Computed values

formula & symmetry & method & remark & energy relative to the composition-weighted average of MgSbSe$_{3}$ and MgAsSe$_{3}$ in their R$\bar{3}$ forms [meV atom⁻¹] \\
\hline
Mg2SbAsSe6 & R3 & SCAN+rVV10 & doubtful: it includes the strain energy of another functional's geometry & 3.351 \\